DFT results

| Formula | Symmetry | Case | Functional | Remark | Result |
|---|---|---|---|---|---|
| the gas-phase ion-pair formation e⁻ + SiH3(vinyl) → SiH3⁻ + C2H3⁺ + e⁻ | - | - | ωB97M-V//ωB97X-D3(BJ) | not checked against measurements | 0 K thermochemical limit for the reaction 11.14 eV |
| the reaction CH2C* → CHC* + H* on N-terminated ε-TaN(10-11) | - | - | optB88-vdW//rev-vdW-DF2 | the same calculation in rev-vdW-DF2 missed its lab check | ETS − EIS, with the adsorbed reactant as initial state 0.67 eV |
| WRh3 | P6_3/mmc, no. 194 | - | r2SCAN+SOC + Boltzmann transport | the same calculation in r2SCAN missed its lab check | electron-phonon resistivity at 295 K along [100] 24.0 uOhm cm; c-axis phonon-limited resistivity at 295 K 20.3 uOhm cm; direction-averaged phonon-limited resistivity at 295 K 22.6 uOhm cm |
| unsupported (111) nanosheet comprising 5 cationic layers of m-ZrO2 (P21/c) | - | εxx = εyy = +1.5%, clean slab | one-shot HSE06 on r2SCAN+rVV10 orbitals and geometries | not checked against measurements; the k-mesh can miss a band edge | mean electron affinity χ of the two faces, referenced to the bulk conduction band minimum 2.57 eV |
| one Sb atom on free-standing monolayer h-BN with a single B vacancy | - | - | RPBE on r2SCAN+rVV10 geometries | the same calculation in r2SCAN+rVV10 missed its lab check | binding energy at the most stable site, relative to the free atom (positive = bound) 7.52 eV; ΔE_min (ref. adatom on pristine sheet) -7.63 eV |
| glassy In2O3 | - | O atom (bonded to 4 In; 2.56 Å from the defect) at an O vacancy holding two H (charge +2; as one H on metal and a hydroxyl; the missing O was bonded to 4 In; nearest metals In at 2.1 Å, In at 2.5 Å, In at 2.8 Å, In at 2.9 Å and In at 3.5 Å) | HSE06 on r2SCAN geometries | such values missed their lab check; a learned potential made the glass | oxygen-17 quadrupolar coupling C_Q 3.55 MHz |
| gas-phase reaction Ti(NHtBu)(NMe2)3 → Ti(NH2)(NMe2)3 + Me2C=CH2 | - | - | transition-state theory on PBE0-D3(BJ) | not checked against measurements | lg(k∞/s⁻¹) at T = 200 °C -17.6; lg(k∞/s⁻¹) at T = 300 °C -12.2; lg(k∞/s⁻¹) at T = 400 °C -8.4 |
| gaseous MgI | - | name: magnesium monoiodide | ωB97M-V//ωB97X-D3(BJ) | not checked against measurements | vertical ionisation energy (VIE) 7.38 eV; ionization energy (adiabatic) 7.36 eV; VEA 1.57 eV; electron affinity E(optimized neutral) − E(optimized anion) 1.82 eV; E(neutral) − E(anion) at the anion's equilibrium geometry 1.89 eV |
| monoclinic HfO2 | P2_1/c, no. 14 | chromium atom occupying a hafnium lattice site, N↑ − N↓ equivalent to 1 μB at q = +1 and 2 μB at q = 0 | r2SCAN meta-GGA | such energies were too low in their lab check | vertical emission energy for radiative capture of an electron by the defect in charge state +1 3.06 eV |
| low-density amorphous InGaZnO4 (5.53 g/cm³) | - | O atom (bonded to 1 In and 2 Ga at 1.86 to 2.16 Å), pristine structure from quench run 8 | LAK on r2SCAN geometries | such values missed their lab check; a learned potential made the glass | oxygen-17 quadrupolar coupling C_Q 4.09 MHz |
| H/Si(001)-(2×1) with one subsurface P atom under the active site | - | reaction Si3H8(g) + H* → SiH3* + Si2H6(g) (exchange with a surface group; the molecule's Si atom gives one of its own H atoms to the leaving group, and takes the surface's) at a surface Si atom, A = 2.36 nm² per surface cell | r2SCAN+rVV10 | not checked against measurements; other bonds change too | reaction energy after desorption of the gaseous product, relative to the separated reactants -0.21 eV; product-complex energy relative to the separated reactants (products adsorbed, not yet desorbed) -0.51 eV; energy needed to release the adsorbed product into the gas phase 0.30 eV |
| SiMe3Cl adsorbed on bare Al(111) | - | coverage 0.91 per nm², intact | r2SCAN+rVV10 | - | ΔΦ -0.56 eV |
| gaseous GeS2 | - | name: germanium disulfide | ωB97M-V without VV10//ωB97X-D3(BJ) | not checked against measurements | mean static electronic polarizability volume α′ 11.0 Å^3 |
| Si(100) 2×1 with both atoms of every dimer bearing one F | - | etch step (*Si)GeF3 + HF(g) → *SiH + GeF4(g) (HF breaking the last Ge-Si back bond; once the site has reacted with 2 F2; Ge in place of the reacting Si atom), surface area of 1.18 nm² per cell | transition-state theory on RPBE//r2SCAN+rVV10 | r2SCAN+rVV10 missed its lab check on barriers | log10 of the reaction rate per free site (s⁻¹) from the gas at 1 Torr and 25 °C -30.2; log10 of the reaction rate per free site (s⁻¹) from the gas at 1 Torr and 250 °C -16.1; log10 of the reaction rate per free site (s⁻¹) from the gas at 1 Torr and 600 °C -8.4 |
| B-substituted Ru(10-10) (one host atom replaced in the top layer) | - | - | rev-vdW-DF2 | - | vertical position of B above the clean surface's outermost atoms -0.55 Å; off-site relaxation distance of boron 0.55 Å; shortest d(B–Ru) 2.20 Å; q_Bader(B) -0.18 e; maximum displacement of the host atoms 0.11 Å |
| amorphous SiBCN with 8% H (modelled as Si28B24N54C8H10) | - | reaction Si-N + HF → Si-F + H-N of one molecule with one Si-N bond, mean over 2 typical bonds | r2SCAN on r2SCAN+rVV10 geometries | barely checked against measurements; the glass is a bond-switching model; this glass's gap and easiest reactions may be those of defects; probably about 0.2 eV too low, to judge by coupled cluster on molecules; many such bonds gave no path; the molecule may have easier ways to react; at some sites the attacked bond doesn't fully break | reaction barrier measured from the free molecule and the empty glass 1.00 eV; ETS − E(lowest state of the molecule beside the bond) 1.03 eV |
| InBr3 on α-cristobalite SiO2(101) with 4.9 single silanols per nm² | - | associative (non-dissociative) adsorption at 0.61 nm⁻² | rev-vdW-DF2//r2SCAN+rVV10 | the same calculation in r2SCAN+rVV10 missed its lab check; counts from the monomer, though the vapour can be largely dimers | ΔE_ads (negative means binding) -1.04 eV |
| a 4-atom Ir cluster on monolayer MoS2 | - | lowest form found, unreacted with the surface | DFT (PBEsol) | the same calculation in r2SCAN+rVV10 missed its lab check | −E_form per atom of the adsorbed cluster, relative to isolated adatoms (positive = stable) 1.28 eV; energy per atom relative to the bulk metal 3.01 eV; energy released per atom on forming the adsorbed cluster from free gas-phase atoms (positive if exothermic) 5.36 eV |
| adsorbed copper cluster of 6 atoms on clean GaAs(110) | - | unreacted adsorbed state | HSE06+D3(BJ)//r2SCAN+rVV10 | the same calculation in r2SCAN+rVV10 missed its lab check; an atom lies within the surface; a larger cell may hold a lower, longer shape; rests on an intact structure that is metastable against reacting with the surface; the flat form isn't level | energy of the heaped or upright form less the flat-lying form -0.74 eV |
| aqueous oxidation of the Si-Si bond of Si(SiH3)F2-SiH3 (a cluster model of silicon) by H2O2 with H3O⁺ | - | microsolvated by 3 additional waters, 1 M etchant with its components preassociated, oxidation via a stepwise route | ωB97M-V/C-PCM//B3LYP-D4 | this method missed its lab check | ΔG(separated reactants → reactant complex) at 25 °C 23.0 kJ/mol; free energy of the adduct intermediate relative to the isolated reactants at 25 °C 65.3 kJ/mol; ΔG(TS2) vs. separated reactants (Si–O formation, Si–Si and O–O scission, H transfer, 25 °C) 105.2 kJ/mol; ΔG(separated reactants → product complex) at 25 °C -543.1 kJ/mol |
| amorphous indium gallium zinc oxide with an atomic ratio of In:Ga:Zn = 2:1:2 | - | In atom (with a share of the trapped electrons; neighbours O at 2.04, 2.18 and 2.19 Å; nearest metal Zn at 2.56 Å; 1.87 Å from the defect) at an O vacancy (charge 0; the missing O was bonded to 2 In and 2 Zn; nearest metals Zn at 1.8 Å, In at 1.9 Å, Zn at 2.2 Å, In at 2.5 Å and In at 2.9 Å) | HSE06 ΔSCF on r2SCAN geometries | not checked against measurements; a learned potential made the glass; it may ionize in a larger cell | In 3d core-level binding energy shift relative to the In average in the defect-free film -0.78 eV |
| orthorhombic Pca2_1 Hf0.5Zr0.5O2 with La and Si on 12.5% and 6.25% of the cation sites and compensating V_O on 3.12% of the O sites | - | fully relaxed (zero stress), one Hf13Zr13La4Si2O62 SQS realization, single ferroelectric domain, Voigt axes 1 ∥ long lattice vector and 3 ∥ P counted from fluorite | HSE06 hybrid DFT | not checked against measurements; the polar phase is strongly distorted | d31 -4.5 pm/V; d32 -2.5 pm/V; d15 -3.6 pm/V; d24 8.6 pm/V |
| adsorbed indium cluster of 2 atoms on clean MgO(100) | - | most stable configuration found, no reaction with the surface | rev-vdW-DF2 | the same calculation in r2SCAN+rVV10 missed its lab check | −E_form per atom of the adsorbed cluster, relative to isolated adatoms (positive = stable) 0.59 eV; single-atom removal energy, referenced to an isolated adatom on the surface 1.18 eV; energy released per atom on forming the adsorbed cluster from free gas-phase atoms (positive if exothermic) 1.30 eV |
| the reaction CHCCH* → CHC* + CH* on Rh(111) | - | - | harmonic transition-state theory on rev-vdW-DF2 | this method missed its lab check on barriers | 200 °C forward rate constant, log10(k/s⁻¹) 0.6; 300 °C forward rate constant, log10(k/s⁻¹) 2.8; 400 °C forward rate constant, log10(k/s⁻¹) 4.4; log10 of the site-normalized backward rate constant in s⁻¹ at unit coverages, 300 °C 1.9 |
| 5-layer stack of H-MoTe2 in AbA BcB AbA BcB AbA stacking | - | site order: bottom to top, uppercase = anion | rev-vdW-DF2 | not checked against measurements | ⟨φ⟩_2 − ⟨φ⟩_1 (layer averages of the electrostatic potential at the atoms, numbered from the lowest layer) -43.5 mV; ⟨φ⟩_3 − ⟨φ⟩_2 (layer averages of the electrostatic potential at the atoms, numbered from the lowest layer) 51.1 mV; ⟨φ⟩_4 − ⟨φ⟩_3 (layer averages of the electrostatic potential at the atoms, numbered from the lowest layer) -51.1 mV; ⟨φ⟩_5 − ⟨φ⟩_4 (layer averages of the electrostatic potential at the atoms, numbered from the lowest layer) 43.5 mV |
| amorphous indium gallium zinc oxide with an atomic ratio of In:Ga:Zn = 2:1:1 | - | O atom (bonded to 2 Ga and 2 Zn; 2.69 Å from the defect) at an O vacancy (charge 0; the missing O was bonded to 1 In and 2 Ga; nearest metals In at 1.5 Å, Ga at 1.7 Å, Ga at 2.8 Å, Zn at 3.2 Å and Zn at 3.3 Å) | r2SCAN meta-GGA | not checked against measurements; a learned potential made the glass; with the core hole its sign may differ | O 1s binding energy shift in the initial-state approximation, relative to the O mean in the pristine film 0.49 eV; initial-state ΔBE(O 1s) vs. the same atom without the defect 0.00 eV |
| wurtzite ZnO doped with Ti (2.08% of cation sites), charge-compensated by cation vacancies (2.08% of cation sites) | - | single-domain, fully relaxed Zn46TiO48 supercell, one special quasi-random structure | HSE06 hybrid DFT | the same calculation in r2SCAN+rVV10 missed its lab check | d33 10.4 pm/V; d31 -5.1 pm/V; d15 -10.1 pm/V; substrate-clamped piezoelectric response d33,f along c 5.59 pm/V |
| gaseous InMe3(NH3) | - | name: amminetrimethylindium | B2GP-PLYP-D3(BJ)//ωB97X-D3(BJ) | not checked against measurements; the ion is at best metastable | vertical detachment energy (VDE) of the anion as a loosely bound fragment complex 1.12 eV |
| decomposition of adsorbed CH3C(CH2)(CH3)N to adsorbed CH3C(CH)(CH3)N and adsorbed H on the silicon-terminated (10-11) face of hexagonal MoSi2 | - | - | optB88-vdW//rev-vdW-DF2 | the same calculation in rev-vdW-DF2 missed its lab check | ETS − EIS, with the adsorbed reactant as initial state 1.14 eV |
| bare Mo(110) | - | ordered monolayer of the thiol C18H38S (R-SH → RS* + ½ H2, R = octadecyl), 3.58 molecules per nm², 1 per cell | r2SCAN+rVV10 on rev-vdW-DF2 geometries | not checked against measurements | monolayer formation energy per molecule from the uncoated substrate and the vapor (negative values favorable) -4.17 eV; Φ_bare 4.76 eV |
| CH3C(CH2)NC(ads) → CH2C(CH2)NC(ads) + H(ads) on NiSi(111) with mixed Ni/Si termination | - | - | r2SCAN+rVV10//rev-vdW-DF2 | the same calculation in rev-vdW-DF2 missed its lab check; the surface itself rearranges; the barrier may be far too high, as the path may not begin at the reactant's lowest pose | ETS − EIS, with the adsorbed reactant as initial state 1.48 eV |
| beta-Si3N4 | - | complex of a phosphorus atom occupying a silicon lattice site and a hydrogen interstitial defect, q = -2, point group C1 | RPBE at r2SCAN's lattice | - | H-N bond distance at the defect site 1.030 Å; H...N separation between the hydrogen of the defect and the closest acceptor it points towards 1.973 Å |